Simulation summary

binary-encounter-Bethe (BEB) theory on Hartree-Fock orbitals with an ωB97M-V threshold gives gaseous SiMe3(NiPr2) (name: (diisopropylamino)trimethylsilane) (remark: not checked against measurements) a kiz (Maxwellian, Te = 2 eV) of 7.1e-16 m³/s, a kiz (Maxwellian, Te = 3 eV) of 5.3e-15 m³/s, a kiz (Maxwellian, Te = 5 eV) of 3.5e-14 m³/s and a kiz (Maxwellian, Te = 10 eV) of 1.9e-13 m³/s. binary-encounter-Bethe (BEB) theory on Hartree-Fock orbitals with an ωB97M-V threshold gives gaseous WPhCl5 (name: pentachloro(phenyl)tungsten) (remark: not checked against measurements; Hartree-Fock's electronic state may differ from DFT's) a kiz (Maxwellian, Te = 2 eV) of 7.2e-16 m³/s, a kiz (Maxwellian, Te = 3 eV) of 5.8e-15 m³/s, a kiz (Maxwellian, Te = 5 eV) of 3.9e-14 m³/s and a kiz (Maxwellian, Te = 10 eV) of 2.1e-13 m³/s. binary-encounter-Bethe (BEB) theory on Hartree-Fock orbitals with an ωB97M-V threshold gives gaseous Mo(CO)(NH3) (name: ammine(carbonyl)molybdenum) (remark: not checked against measurements; Hartree-Fock's electronic state may differ from DFT's) a kiz (Maxwellian, Te = 2 eV) of 1.9e-15 m³/s, a kiz (Maxwellian, Te = 3 eV) of 7.8e-15 m³/s, a kiz (Maxwellian, Te = 5 eV) of 3e-14 m³/s and a kiz (Maxwellian, Te = 10 eV) of 1.1e-13 m³/s. binary-encounter-Bethe (BEB) theory on Hartree-Fock orbitals with an ωB97M-V threshold gives gaseous IrCp(PH3) (name: (cyclopentadienyl)(phosphine)iridium) (remark: not checked against measurements; Hartree-Fock's electronic state may differ from DFT's) a kiz (Maxwellian, Te = 2 eV) of 1.7e-15 m³/s, a kiz (Maxwellian, Te = 3 eV) of 8.8e-15 m³/s, a kiz (Maxwellian, Te = 5 eV) of 4.2e-14 m³/s and a kiz (Maxwellian, Te = 10 eV) of 1.8e-13 m³/s. binary-encounter-Bethe (BEB) theory on Hartree-Fock orbitals with an ωB97M-V threshold gives gaseous GeI4 (name: germanium tetraiodide) (remark: not checked against measurements) a kiz (Maxwellian, Te = 2 eV) of 1.2e-15 m³/s, a kiz (Maxwellian, Te = 3 eV) of 8.9e-15 m³/s, a kiz (Maxwellian, Te = 5 eV) of 5e-14 m³/s and a kiz (Maxwellian, Te = 10 eV) of 2.1e-13 m³/s. binary-encounter-Bethe (BEB) theory on Hartree-Fock orbitals with an ωB97M-V threshold gives gaseous PCl2(NHtBu) (name: (tert-butylamino)dichlorophosphine) (remark: not checked against measurements) a kiz (Maxwellian, Te = 2 eV) of 3.9e-16 m³/s, a kiz (Maxwellian, Te = 3 eV) of 3.5e-15 m³/s, a kiz (Maxwellian, Te = 5 eV) of 2.5e-14 m³/s and a kiz (Maxwellian, Te = 10 eV) of 1.4e-13 m³/s. binary-encounter-Bethe (BEB) theory on Hartree-Fock orbitals with an ωB97M-V threshold gives gaseous Hf(OH)2 (name: dihydroxohafnium) (remark: not checked against measurements; Hartree-Fock's electronic state may differ from DFT's) a kiz (Maxwellian, Te = 2 eV) of 1.3e-15 m³/s, a kiz (Maxwellian, Te = 3 eV) of 5.7e-15 m³/s, a kiz (Maxwellian, Te = 5 eV) of 2.2e-14 m³/s and a kiz (Maxwellian, Te = 10 eV) of 8e-14 m³/s. binary-encounter-Bethe (BEB) theory on Hartree-Fock orbitals with an ωB97M-V threshold predicts that gaseous HOBr (name: hypobromous acid) (remark: not checked against measurements) has a kiz (Maxwellian, Te = 2 eV) of 1.3e-16 m³/s, a kiz (Maxwellian, Te = 3 eV) of 1.1e-15 m³/s, a kiz (Maxwellian, Te = 5 eV) of 7.5e-15 m³/s and a kiz (Maxwellian, Te = 10 eV) of 3.9e-14 m³/s. binary-encounter-Bethe (BEB) theory on Hartree-Fock orbitals with an ωB97M-V threshold predicts that gaseous SiHF2I (name: difluoroiodosilane) (remark: not checked against measurements) has a kiz (Maxwellian, Te = 2 eV) of 2.9e-16 m³/s, a kiz (Maxwellian, Te = 3 eV) of 2.3e-15 m³/s, a kiz (Maxwellian, Te = 5 eV) of 1.4e-14 m³/s and a kiz (Maxwellian, Te = 10 eV) of 6.7e-14 m³/s. binary-encounter-Bethe (BEB) theory on Hartree-Fock orbitals with an ωB97M-V threshold predicts that gaseous BrNO (name: nitrosyl bromide) (remark: not checked against measurements) has a kiz (Maxwellian, Te = 2 eV) of 2e-16 m³/s, a kiz (Maxwellian, Te = 3 eV) of 1.6e-15 m³/s, a kiz (Maxwellian, Te = 5 eV) of 1e-14 m³/s and a kiz (Maxwellian, Te = 10 eV) of 4.9e-14 m³/s. binary-encounter-Bethe (BEB) theory on Hartree-Fock orbitals with an ωB97M-V threshold predicts that gaseous HfS (name: hafnium monosulfide) (remark: not checked against measurements; Hartree-Fock's electronic state may differ from DFT's) has a kiz (Maxwellian, Te = 2 eV) of 1.2e-15 m³/s, a kiz (Maxwellian, Te = 3 eV) of 6.8e-15 m³/s, a kiz (Maxwellian, Te = 5 eV) of 3e-14 m³/s and a kiz (Maxwellian, Te = 10 eV) of 1.1e-13 m³/s. binary-encounter-Bethe (BEB) theory on Hartree-Fock orbitals with an ωB97M-V threshold predicts that gaseous As(OEt)3 (name: triethoxyarsine) (remark: not checked against measurements) has a kiz (Maxwellian, Te = 2 eV) of 3.2e-16 m³/s, a kiz (Maxwellian, Te = 3 eV) of 3e-15 m³/s, a kiz (Maxwellian, Te = 5 eV) of 2.3e-14 m³/s and a kiz (Maxwellian, Te = 10 eV) of 1.4e-13 m³/s.